When a single Ir adatom at an A step (with a square microfacet) of Au(111) is calculated with DFT-PBEsol (remark: the same calculation in r2SCAN+rVV10 missed its lab check on barriers; the adatom is metastable, as it's lower once it enters or rearranges the surface), the activation energy for adatom hopping on the upper terrace is 0.220 eV, the diffusion barrier for hopping along the lower step edge is 0.988 eV, the step-down diffusion barrier via the hopping mechanism, relative to the upper-edge site is 0.908 eV, the Ehrlich–Schwoebel barrier for hopping (step-descent saddle energy minus terrace saddle energy) is 0.512 eV, the step-descent barrier by exchange, from the upper step edge is 0.002 eV and the Ehrlich–Schwöbel barrier via atomic exchange (saddle-point energy at the step minus that on the terrace) is -0.394 eV.
We ran DFT-PBEsol on a single Zn adatom at an A step (with a square microfacet) of Al(111) (remark: the same calculation in r2SCAN+rVV10 missed its lab check on barriers) and found that its activation energy for adatom hopping on the upper terrace is 0.043 eV, its diffusion barrier for hopping along the lower step edge is 0.336 eV, its step-down diffusion barrier via the hopping mechanism, relative to the upper-edge site is 0.178 eV, its Ehrlich–Schwoebel barrier for hopping (step-descent saddle energy minus terrace saddle energy) is 0.104 eV, its step-descent barrier by exchange, from the upper step edge is 0.007 eV and its Ehrlich–Schwöbel barrier via atomic exchange (saddle-point energy at the step minus that on the terrace) is -0.068 eV.
We ran RPBE on a single adatom of Ru at a step of type A (square microfacet) on Pd(111) (remark: the same calculation in r2SCAN+rVV10 missed its lab check on barriers; the adatom is metastable, as it's lower once it enters or rearranges the surface; the slab's magnetism may be an artefact) and found that its activation energy for adatom hopping on the upper terrace is 0.085 eV, its diffusion barrier for hopping along the lower step edge is 0.568 eV, its step-down diffusion barrier via the hopping mechanism, relative to the upper-edge site is 0.648 eV, its Ehrlich–Schwoebel barrier for hopping (step-descent saddle energy minus terrace saddle energy) is 0.640 eV, its step-descent barrier by exchange, from the upper step edge is 0.011 eV and its Ehrlich–Schwöbel barrier via atomic exchange (saddle-point energy at the step minus that on the terrace) is 0.003 eV.
We ran r2SCAN+rVV10 on a single W adatom at a B step (with a triangular microfacet) of Ag(111) (remark: this method missed its lab check on barriers; the adatom is metastable, as it's lower once it enters or rearranges the surface; it may sink or react before it hops) and found that its activation energy for adatom hopping on the upper terrace is 0.019 eV, its step-down diffusion barrier via the hopping mechanism, relative to the upper-edge site is 0.495 eV, its Ehrlich–Schwoebel barrier for hopping (step-descent saddle energy minus terrace saddle energy) is 0.492 eV, its step-descent barrier by exchange, from the upper step edge is 0.011 eV and its Ehrlich–Schwöbel barrier via atomic exchange (saddle-point energy at the step minus that on the terrace) is 0.008 eV.
We ran RPBE on a single adatom of Ni at a step of type A (square microfacet) on Mg(0001) (remark: the same calculation in r2SCAN+rVV10 missed its lab check on barriers; the adatom is metastable, as it's lower once it enters or rearranges the surface; it may sink or react before it hops) and found that its activation energy for adatom hopping on the upper terrace is 0.097 eV, its diffusion barrier for hopping along the lower step edge is 0.654 eV, its step-down diffusion barrier via the hopping mechanism, relative to the upper-edge site is 0.709 eV, its Ehrlich–Schwoebel barrier for hopping (step-descent saddle energy minus terrace saddle energy) is 0.514 eV, its step-descent barrier by exchange, from the upper step edge is 0.007 eV and its Ehrlich–Schwöbel barrier via atomic exchange (saddle-point energy at the step minus that on the terrace) is -0.187 eV.
We ran r2SCAN+rVV10 on a single Sn adatom at an A step (with a square microfacet) of Rh(111) (remark: this method missed its lab check on barriers; the slab's magnetism may be an artefact) and found that its activation energy for adatom hopping on the upper terrace is 0.130 eV, its diffusion barrier for hopping along the lower step edge is 0.457 eV, its step-down diffusion barrier via the hopping mechanism, relative to the upper-edge site is 0.453 eV, its Ehrlich–Schwoebel barrier for hopping (step-descent saddle energy minus terrace saddle energy) is 0.431 eV, its step-descent barrier by exchange, from the upper step edge is 0.712 eV and its Ehrlich–Schwöbel barrier via atomic exchange (saddle-point energy at the step minus that on the terrace) is 0.690 eV.